DFT results

orthorhombic Mg₄SSe₃ in Pmm2
functional: DFT-LDA
remark: doubtful
hole mass (harmonic mean over directions): 0.848 m_e

trigonal SrTa₂O₆ (strontium metatantalate) in P3̄1m, +2.4% (101̄0) biaxial strain, out-of-plane dimension fixed
functional: DFT (PBEsol)
remark: doubtful
hole mass (harmonic mean over directions): 4.183 m_e

wakefieldite (yttrium orthovanadate), +1% (100) biaxial strain
functional: SCAN
hole mass (harmonic mean over directions): 4.236 m_e

monoclinic KBrI₆ in C2/m
functional: DFT-LDA
hole mass (harmonic mean over directions): 1.577 m_e

trigonal ScBN₂ in P3m1
functional: DFT (PBEsol)
hole mass (harmonic mean over directions): 0.961 m_e

monoclinic C₇H₈S in P2₁, +1.2% (010) biaxial strain
functional: DFT-LDA
hole mass (harmonic mean over directions): 5.080 m_e

CN6O in Pnma, +0.75% biaxial strain in the (001) plane
functional: r2SCAN+D3(BJ)
remark: doubtful
hole mass (harmonic mean over directions): 3.278 m_e

Hf2ZrNi4Sb4 in I-42m
functional: HISS
remark: doubtful
hole mass (harmonic mean over directions): 0.356 m_e

C10H8N6 in P21/c, +2.25% shear strain between [100] and [010]
functional: rVV10
remark: doubtful
hole mass (harmonic mean over directions): 3.103 m_e

tetragonal VSc₂PO₈ in I4̄m2, external pressure of 3 GPa
functional: AM05
hole mass (harmonic mean over directions): 4.164 m_e

monoclinic sodium cadmium indium sulfide (NaCd₂InS₄) in Cm
functional: DFT-LDA
remark: doubtful
hole mass (harmonic mean over directions): 0.554 m_e

Mg4HgPbSe4Te2 in Cm, -1.5% biaxial strain in the (010) plane
functional: rSCAN
hole mass (harmonic mean over directions): 1.266 m_e

tetragonal cadmium magnesium telluride (Cd₂Mg₃Te₅) in I4̄m2
functional: SCAN+rVV10
hole mass (harmonic mean over directions): 0.348 m_e

tetragonal rubidium titanium tungsten nitride (Rb₂TiWN₄) in I4̄, +2% (001) biaxial strain
functional: DFT (PBEsol)
hole mass (harmonic mean over directions): 0.681 m_e
energy relative to the unstrained cell: 3.996 meV/atom
mean in-plane stress, positive in tension: 1.703 GPa

cubic SrGeCl₆ in Fm3̄m
functional: r2SCAN meta-GGA
remark: doubtful
hole mass (harmonic mean over directions): 2.232 m_e

NiAs-type magnesium telluride, -0.5% [11̄00] uniaxial strain
functional: GLLB-SC
hole mass (harmonic mean over directions): 0.369 m_e

hexagonal SnC (tin carbide) in P6₃mc, -1.6% [112̄0] uniaxial strain
functional: TPSS
hole mass (harmonic mean over directions): 0.180 m_e

rhombohedral BiPbSbB₂O₇ in R3
functional: SCAN
hole mass (harmonic mean over directions): 0.650 m_e

rhombohedral cadmium mercury zinc selenide (Cd₂HgZn₂Se₅) in R3m
functional: r2SCAN meta-GGA
hole mass (harmonic mean over directions): 0.213 m_e

Ta2O5 in P-1, on the lattice of V2O5
functional: LMBJ
remark: doubtful
hole mass (harmonic mean over directions): 2.362 m_e

orthorhombic Au₂BaGeS₂Se₂ in P2₁2₁2, using the SrAu₂GeS₂Se₂ cell parameters
functional: r2SCAN meta-GGA
hole mass (harmonic mean over directions): 0.613 m_e

trigonal Ca₂TeF₂ in P3̄m1, -1.5% (112̄0) biaxial strain, out-of-plane dimension fixed
functional: HSE06 hybrid DFT
remark: doubtful
hole mass (harmonic mean over directions): 0.580 m_e

MgAg2F12 in P-4m2
functional: r2SCAN+D3(BJ)
hole mass (harmonic mean over directions): 4.352 m_e

rutile SnO2 in P42/mnm, +3% biaxial strain in the (100) plane
functional: DFT (PBEsol)
hole mass (harmonic mean over directions): 2.772 m_e
energy relative to the unstrained cell: 17.07 meV/atom
mean in-plane stress, positive in tension: 7.390 GPa

cubic SnSi₅N₈ in F4̄3m
functional: GLLB-SC
remark: doubtful
hole mass (harmonic mean over directions): 1.024 m_e

C14H12O8S4 in P-1, +0.5% uniaxial strain along [001]
functional: r2SCAN+D3(BJ)
hole mass (harmonic mean over directions): 2.200 m_e

ScAg2AsS4 in P2/m
functional: r2SCAN meta-GGA
hole mass (harmonic mean over directions): 0.210 m_e
median energy of the optical transitions: 3.077 eV

MgCdSn4O6 in Pm
functional: r2SCAN+D3(BJ)
remark: doubtful: the gap is so narrow that the bands may be inverted
hole mass (harmonic mean over directions): 1.273 m_e

monoclinic barium scandium silver selenide (BaScAgSe₃) in P2₁/m, +1.6% (001) biaxial strain, out-of-plane dimension fixed
functional: r2SCAN meta-GGA
hole mass (harmonic mean over directions): 0.563 m_e
energy relative to the unstrained cell: 4.040 meV/atom
mean in-plane stress, positive in tension: 1.592 GPa

Cs2Pb2STe2 in C2/m
functional: DFT (PBEsol)
hole mass (harmonic mean over directions): 1.109 m_e

InGa7Se5S3 in P3m1, -4.5% biaxial strain in the (0001) plane, other dimensions held
functional: r2SCAN+D3(BJ)
hole mass (harmonic mean over directions): 0.444 m_e
energy relative to the unstrained cell: 45.82 meV/atom
mean in-plane stress, positive in tension: -7.422 GPa

orthorhombic lead zinc oxide (PbZn₂O₃) in Immm
functional: WC
remark: doubtful
hole mass (harmonic mean over directions): 0.899 m_e